Computed values

Formula & System & Functional & Result \\
\hline
layered hexagonal (held flat) GaN with Lu on 33.3% of the cation sites & clamped to the wurtzite phase's (0001) plane at +3% biaxial strain, one quasi-random Ga32Lu16N48 cell & r2SCAN+rVV10 & mean Bader net atomic charge on gallium 1.65 e; mean Bader net atomic charge on lutetium 1.95 e; mean Bader net atomic charge on nitrogen -1.75 e \\
NaCl-type GaN with 8.33% Li and 16.7% Ti substitution on the cation sublattice & stress-free, one quasi-random Ga36Ti8Li4N48 cell & r2SCAN+rVV10 & mean Bader net atomic charge on gallium 1.75 e; mean Bader net atomic charge on lithium 0.89 e; mean Bader net atomic charge on titanium 2.09 e; mean Bader net atomic charge on nitrogen -1.73 e \\